{"formula": "SnSi3Ge4", "sg": "No. 215", "xc": "LAK", "remark": "doubtful: it includes the strain energy of another functional's geometry", "energy of mixing from SiGe and SnGe in the F-43m structure [meV/atom]": 55.02}
{"formula": "Sn3SiGe4", "sg": "No. 215", "xc": "r²SCAN+SOC", "remark": "doubtful: it includes the strain energy of another functional's geometry", "energy of mixing from SiGe and SnGe in the F-43m structure [meV/atom]": 32.88}
{"formula": "SnSiGe2", "sg": "P-4m2", "xc": "DFT (LDA)", "remark": "doubtful: it includes the strain energy of another functional's geometry", "energy of mixing from SiGe and SnGe in the F-43m structure [meV/atom]": 39.03}